Computed values

[r2SCAN+rVV10] a free-standing (011) film of 8 cation layers cut from polar orthorhombic (Pca21) HfO2, polar axis c, with 1 NH3 taken up on each face per 37 Å² cell (remark: not checked against measurements; it may have no barrier to the lower form; only metastable): effective coordination number CN_eff for cation plane 7, starting from the surface with positive polarization charge = 6.4, effective coordination number CN_eff for cation plane 8, starting from the surface with positive polarization charge = 5.8